| formula | space group | system | functional | remark | result |
|---|---|---|---|---|---|
| MgLaIrGe2 | I-4m2 | +3.6% strain along the [001] axis, no transverse cell relaxation | DFT (r2SCAN) | - | mean distance to the nearest neighbour 2.737 Å; shortest distance from Ge to its first shell of neighbours 2.606 Å; longest distance from Ge to its first shell of neighbours 2.685 Å |
| Cu6V2S4TeSe3 | Cm | (001)-plane biaxial strain: +1%, cell clamped out of plane | DFT (r2SCAN) | - | mean distance to the nearest neighbour 2.283 Å; shortest distance from Se to its first shell of neighbours 2.337 Å; longest distance from Se to its first shell of neighbours 2.446 Å |
| LaIrGa5 | P4/mmm | on the lattice of LaCoGa5 | DFT (r2SCAN) | - | mean distance to the nearest neighbour 2.676 Å; mean distance from the Ir site to its 8 nearest neighbours 2.530 Å |
| caesium uranate (Cs2UO4) | Cmmm | +3% strain along the [100] axis, no transverse cell relaxation | hybrid DFT (HSE06) | - | mean distance to the nearest neighbour 2.307 Å; shortest distance from Cs to its first shell of neighbours 3.029 Å; longest distance from Cs to its first shell of neighbours 3.135 Å |
| Hf3MnPd12 | P4/mmm | +3% shear strain between [001] and [110] | DFT (r2SCAN) | - | mean distance to the nearest neighbour 2.751 Å; shortest distance from Hf to its first shell of neighbours 2.719 Å; longest distance from Hf to its first shell of neighbours 2.901 Å |
| YTiVIr2 | I-4m2 | keeping the YTiNbIr2 lattice | DFT (r2SCAN) | - | mean distance to the nearest neighbour 2.697 Å; mean distance from the V site to its 4 nearest neighbours 2.535 Å |
| NaLiZnO2 | P3m1 | -3.6% strain along the [0001] axis, no transverse cell relaxation | hybrid DFT (HSE06) | - | mean distance to the nearest neighbour 2.032 Å; shortest distance from O to its first shell of neighbours 1.917 Å; longest distance from O to its first shell of neighbours 2.004 Å |
| Pt2Ge3Si | Aem2 | on the lattice of Ni2Ge3Si | DFT (r2SCAN) | - | mean distance to the nearest neighbour 2.392 Å; mean distance from the Pt site to its 9 nearest neighbours 2.493 Å |
| chalcopyrite CGSe | - | +2.4% shear deformation between [110] and [001] | hybrid DFT (HSE06) | - | mean distance to the nearest neighbour 2.425 Å; shortest distance from Cu to its first shell of neighbours 2.434 Å; longest distance from Cu to its first shell of neighbours 2.441 Å |
| Ba2PbWO6 | C2/m | on the lattice of Ba2CaWO6 | DFT-PBEsol | - | mean distance to the nearest neighbour 2.073 Å; mean distance from the Pb site to its 6 nearest neighbours 2.378 Å |
| Ta3As2 | P4/m | on the lattice of V3As2 | DFT (r2SCAN) | - | mean distance to the nearest neighbour 2.504 Å; mean distance from the Ta site to its first shell of neighbours 2.659 Å |
| BaScRhO6 | P312 | - | DFT (r2SCAN) | doubtful | mean distance to the nearest neighbour 2.010 Å; mean distance from the Rh site to its 6 nearest neighbours 1.903 Å |